DFT results

## near-interface V_Ga, fully strained (pseudomorphic) Al0.25Ga0.75N on GaN(0001), 1.0-Å depth in Al0.25Ga0.75N relative to interface 2, where Al0.25Ga0.75N meets the (000-1) N-face of GaN, 4 bonds to N
HSE06 results
remark: one site in one model; the defect moves or rebonds away from this site; not converged with the cell's size; this method missed its lab check
vertical transition level relative to the valence band maximum of GaN, q = +4 → +3: 0.74 eV
Franck-Condon shift in the final state of the +4 → +3 charge transition: 0.72 eV
mass-weighted structural difference between the equilibrium geometries in charge states +4 and +3: 2.0 amu^½ Å